## SrNi$_3$Sn$_2$ intermetallic (space group C2/m, monoclinic)
r2SCAN results
width of hyperbolic range: 0.00 eV
mean interband ε2 from 800 to 2500 nm: 32

## C2H3KS3 (space group P21/c)
HSE06 results
calculated least direct gap: 3.33 eV
calculated band gap with spin-orbit coupling: 3.27 eV

## Hf$_3$Zr$_7$Ga$_3$Sb$_3$ (hafnium zirconium gallium antimonide) (space group P$\bar{6}$2m, hexagonal)
r2SCAN results
field gradient Vzz (Hf): 9.05 ×10²¹ V/m²
field gradient's asymmetry (Hf): 0.48
quadrupole coupling size (Hf): 737 MHz
highest NQR line (Hf): 154 MHz
field gradient Vzz (Ga): 6.33 ×10²¹ V/m²
field gradient's asymmetry (Ga): 0.85

## ordered Y$_2$AgIn$_{0.5}$Ga$_{0.5}$ (space group R$\bar{3}$m, rhombohedral)
r2SCAN results
elastic constant (C11): 114 GPa
elastic constant (C12): 53.1 GPa
elastic constant (C13): 42.7 GPa
elastic constant (C33): 126 GPa
elastic constant (C44): 30.5 GPa
elastic constant (C14): -3.1 GPa

## Cs$_2$RbBAs$_2$ (space group C2/c, monoclinic)
HSE06 results
calculated least direct gap: 2.24 eV
calculated band gap with spin-orbit coupling: 2.12 eV

## DyAgTe$_2$ (dysprosium silver telluride) (space group P$\bar{4}$2$_1$m, tetragonal)
r2SCAN+rVV10 results
band centre from the valence band top (filled shells, Te 5p): -2.60 eV

## TiCrAl$_6$ intermetallic (space group P4/mmm, tetragonal)
r2SCAN results
shear modulus: 93.2 GPa
Young's modulus: 218 GPa
Poisson ratio: 0.17
density: 3.59 g/cm³
hydrostatic bulk modulus: 110 GPa
universal anisotropy index: 0.37

## Rb2MnZrSe4 (space group Fddd)
r2SCAN+rVV10 results
electrons per atom (filled shells, Rb 4p): 6.0
band centre from the valence band top (filled shells, Rb 4p): -10.78 eV
electrons per atom (filled shells, Mn 3d): 5.3
band centre from the valence band top (filled shells, Mn 3d): -2.65 eV
electrons per atom (filled shells, Zr 4d): 2.9
electrons per atom (filled shells, Se 4p): 4.8

## Mg$_2$Rh$_4$Zn$_3$ intermetallic (space group C2/m, monoclinic)
r2SCAN results
permittivity at 633 nm (ε1): -9.1
permittivity at 633 nm (ε2): 18

## Rb$_2$Ba$_3$Cu$_2$Sb$_2$S$_{10}$ (space group C2/m, monoclinic)
r2SCAN+rVV10 results
gap slope with pressure: -36.7 meV/GPa
calculated gap slope with log volume: 1.27 eV
calculated least direct gap slope with log volume: 1.58 eV
hydrostatic bulk modulus: 34.7 GPa

## Ti2PtAl (space group F-43m)
r2SCAN results
colour CIELAB (L*): 79
colour CIELAB (a*): -2
colour CIELAB (b*): -4
colour CIELAB (C*): 5

## LuPtGe (lutetium platinum germanide) (space group Pnma, orthorhombic)
r2SCAN results
bulk modulus: 141 GPa

## Bi$_2$CuNbO$_6$ (bismuth copper niobium oxide) (space group P2$_1$/c, monoclinic)
r2SCAN + spin-orbit coupling results
r2SCAN gap with the coupling: 1.22 eV

## Nd$_2$Ti$_3$O$_8$Cl$_2$ (space group Pbcn, orthorhombic)
r2SCAN results
volume: 14 Å³ per atom

## Ba4SrF10 (space group I4/m)
r2SCAN shifted to the HSE06 gap results
refractive index at long wavelengths: 1.50
electronic permittivity: 2.24
refractive index at 589 nm: 1.51
birefringence at long wavelengths: 0.000
birefringence at 589 nm: 0.000
Abbe number: 93

## ZrNb$_2$Ru intermetallic (space group Immm, orthorhombic), 99Ru Mössbauer effect
r2SCAN results
isomer shift against Ru metal (Ru): 0.00 mm/s
quadrupole coupling (Ru): -0.38 mm/s
field gradient Vzz (Ru): -4.87 ×10²¹ V/m²
field gradient's asymmetry (Ru): 0.73